With DFT-r2SCAN, we obtain for PbBiGaTe4 (space group No. 119) a lattice constant a of 6.271 Å, a lattice constant c of 12.31 Å, a density of 6.837 g/cm³ and a mean distance to the nearest neighbour of 2.914 Å.

Calculations on Ga3As2Sb (space group P3m1) with DFT-PBEsol yield an elastic constant C44 of 33.08 GPa, a Poisson's ratio (Hill average) of 0.257, a Vickers hardness (empirical estimate) of 5.367 GPa, a longitudinal speed of sound in a polycrystal of 4.488 km/s, a transverse speed of sound in a polycrystal of 2.567 km/s and an elastic Debye temperature of 291.7 K.